[r2SCAN+rVV10] LiTl₅Ag₄S₁₀ (I-4): bulk modulus = 51 GPa
[r2SCAN+rVV10] Ta₃Se (P4₂/nbc): volume = 17.0 Å³ per atom
[DFT-r2SCAN] Mg₂Nb₅Ir₅Zn₃Sb₂ (Imm2): density = 10.71 g/cm³, energy above competing phases = 101 meV/atom, cohesive energy = 5.19 eV/atom
[DFT-r2SCAN] PbBe₄TiO₇ (P6₃mc): density = 5.82 g/cm³, energy above competing phases = 25 meV/atom, cohesive energy = 6.06 eV/atom
[r2SCAN+rVV10] AgMg3Pd(PO4)3 (C2/c), (11-2) surface (remark: perhaps lowered by a distortion): surface energy = 0.96 J/m²
[DFT-HSE06] PtBr₂F₂ (Pmna): calculated band gap = 1.65 eV
[r2SCANh] Zn₁₅Ti₁₆OsO₄₈ (R3): volume = 10.2 Å³ per atom
[DFT-r2SCAN] Nb₄PtZn₂ (Cmmm), neutral missing zinc atom (v(Zn)), at the Zn-rich extreme: formation energy = 2.42 eV
[DFT-r2SCAN] AgPaO₃ (Pnma), neutral missing oxygen atom (v(O)): change of the net moment by a vacancy = 0.00 μB
[DFT-r2SCAN] GeSiO4 (P3121), interstitial He: binding energy of one added He atom = -0.56 eV, volume that one added He atom takes up = 10.1 Å³, change of the cell's net moment with one He atom added = 0.00 μB
[DFT-r2SCAN] ordered Ta₀.₅Nb₀.₅B(012) slab (Pmn2₁): surface energy = 3.42 J/m²
[DFT-r2SCAN] Y₂Cu₈InSn(112) slab (P-4m2): surface energy = 1.28 J/m²
[r2SCAN, harmonic] FeCo₂Pd₃ (P4/mmm): lowest optical phonon at Γ (negative if imaginary) by r2SCAN = 96 cm⁻¹, highest phonon at Γ without the LO shift by r2SCAN = 275 cm⁻¹, lowest phonon among the waves that double the cell (negative if imaginary) by r2SCAN = 51 cm⁻¹, most imaginary phonon (negative, or 0 if there is none) by r2SCAN = 0 cm⁻¹, top of the phonon spectrum by r2SCAN = 306 cm⁻¹, mean phonon frequency by r2SCAN = 175 cm⁻¹
[DFT-r2SCAN] Cs3TiS3 (Cmce), (110) surface: surface energy = 0.27 J/m²
[r2SCAN+U] LaBiO₃ (C2/m): shear modulus = 28 GPa, Young's modulus = 70 GPa
[DFT-r2SCAN] Nb₁₂NiSi₅ (I422): formation energy = -0.58 eV per atom